DFT results

LuCuZn₃Te₅ (lutetium copper zinc telluride) (P3m1) / r²SCAN / mean atomic volume 28.1 Å^3/atom